When an O atom (neighbours Ga at 1.79 Å (which has 4 O), Ga at 1.82 Å (4 O), In at 2.55 Å (4 O); 2.3 Å from the defect) at an O vacancy (charge 0; the missing O was bonded to 2 In and 1 Ga; nearest metals In at 1.0 Å, In at 2.2 Å, Ga at 2.9 Å, Ga at 3.4 Å and Zn at 3.7 Å) in a-InGaZnO₄ cooled at a rate of 270 × 10¹² K/s (1 eV broadening applied, energy calibrant: measured ZnO peak) is calculated with r²SCAN with half a core hole (remark: not checked against measurements; a learned potential made the glass; the structure isn't a minimum in HSE06), the peak cross-section of the O K-edge absorption (1st of 4 peaks) is 1.01 Mb, the peak cross-section of the O K-edge absorption (2nd of 4 peaks) is 1.13 Mb, the peak cross-section of the O K-edge absorption (3rd of 4 peaks) is 0.68 Mb and the peak cross-section of the O K-edge absorption (4th of 4 peaks) is 0.60 Mb.